First-principles data

Q: What does DFT-r2SCAN give for tetragonal NdAu2Ge2 (I4/mmm, No. 139)?
A: The principal component of the electric field gradient at the gold site is -9.03 ×10²¹ V/m², the asymmetry parameter of the electric field gradient at Au is 0.00, the size of the Au NMR quadrupolar coupling CQ is 119 MHz and the highest nuclear quadrupole resonance frequency of gold is 59.7 MHz.

Q: What does DFT-r2SCAN give for ZrAgAu (P-6m2)?
A: The principal component of the electric field gradient at the gold site is 17.2 ×10²¹ V/m², the asymmetry parameter of the electric field gradient at Au is 0.00, the size of the Au NMR quadrupolar coupling CQ is 228 MHz and the highest nuclear quadrupole resonance frequency of gold is 114 MHz.

Task: estimate the DFT-r2SCAN result for monoclinic Ca3AuAl3 (C2/m, No. 12).
Answer: principal component of the electric field gradient at the gold site 17.0 ×10²¹ V/m², asymmetry parameter of the electric field gradient at Au 0.11, size of the Au NMR quadrupolar coupling CQ 225 MHz and highest nuclear quadrupole resonance frequency of gold 113 MHz

Task: estimate the DFT-r2SCAN result for orthorhombic MgPtZn (Imma, No. 74).
Answer: principal component of the electric field gradient at the platinum site -29.4 ×10²¹ V/m² and asymmetry parameter of the electric field gradient at Pt 0.17

Task: estimate the DFT-r2SCAN result for trigonal IrCu6Zn10 (P-31m, No. 162).
Answer: principal component of the electric field gradient at the iridium site 9.12 ×10²¹ V/m², asymmetry parameter of the electric field gradient at Ir 0.00, size of the Ir NMR quadrupolar coupling CQ 180 MHz and highest nuclear quadrupole resonance frequency of iridium 90.0 MHz

Q: What does DFT-r2SCAN give for monoclinic Pt2AuAl4 (C2/m, No. 12)?
A: The principal component of the electric field gradient at the platinum site is 29.8 ×10²¹ V/m², the asymmetry parameter of the electric field gradient at Pt is 0.92, the principal component of the electric field gradient at the gold site is -38.5 ×10²¹ V/m², the asymmetry parameter of the electric field gradient at Au is 0.55, the size of the Au NMR quadrupolar coupling CQ is 509 MHz and the highest nuclear quadrupole resonance frequency of gold is 267 MHz.

Task: estimate the DFT-r2SCAN result for Sr3Pt2Ga4 (C2/m).
Answer: principal component of the electric field gradient at the platinum site -16.6 ×10²¹ V/m² and asymmetry parameter of the electric field gradient at Pt 0.63

Task: estimate the DFT-r2SCAN result for PtCuAu6 (P4/mmm).
Answer: principal component of the electric field gradient at the platinum site 1.91 ×10²¹ V/m² and asymmetry parameter of the electric field gradient at Pt 0.00

Task: estimate the DFT-r2SCAN result for tetragonal Ba4LaMg5 (P4/mmm, No. 123).
Answer: principal component of the electric field gradient at the lanthanum site 8.04 ×10²¹ V/m², size of the La NMR quadrupolar coupling CQ 40.0 MHz and highest nuclear quadrupole resonance frequency of lanthanum 8.58 MHz

Task: estimate the DFT-r2SCAN result for tetragonal RhPd6Pt (P4/mmm, No. 123).
Answer: principal component of the electric field gradient at the platinum site -1.04 ×10²¹ V/m² and asymmetry parameter of the electric field gradient at Pt 0.00

Task: estimate the DFT-r2SCAN result for La2Fe3IrGe4 (P-4m2).
Answer: principal component of the electric field gradient at the iridium site -0.84 ×10²¹ V/m² and asymmetry parameter of the electric field gradient at Ir 0.90

Q: What does DFT-r2SCAN give for tetragonal TiPd6Au (P4/mmm, No. 123)?
A: The principal component of the electric field gradient at the gold site is 2.91 ×10²¹ V/m² and the asymmetry parameter of the electric field gradient at Au is 0.00.

Task: estimate the DFT-r2SCAN result for tetragonal Sc5Ni2Ir (I4/mcm, No. 140).
Answer: principal component of the electric field gradient at the iridium site -15.4 ×10²¹ V/m² and asymmetry parameter of the electric field gradient at Ir 0.00

Task: estimate the DFT-r2SCAN result for Sr3Ni4Ir2 (C2/m).
Answer: principal component of the electric field gradient at the iridium site 12.2 ×10²¹ V/m², asymmetry parameter of the electric field gradient at Ir 0.09, size of the Ir NMR quadrupolar coupling CQ 241 MHz and highest nuclear quadrupole resonance frequency of iridium 121 MHz

Task: estimate the DFT-r2SCAN result for tetragonal CaMgHgF6 (P42nm, No. 102).
Answer: principal component of the electric field gradient at the mercury site 11.7 ×10²¹ V/m², asymmetry parameter of the electric field gradient at Hg 0.16, size of the Hg NMR quadrupolar coupling CQ 109 MHz and highest nuclear quadrupole resonance frequency of mercury 54.9 MHz

Task: estimate the DFT-r2SCAN result for hexagonal ScAuZn4 (P6/mmm, No. 191).
Answer: principal component of the electric field gradient at the gold site -14.1 ×10²¹ V/m² and asymmetry parameter of the electric field gradient at Au 0.00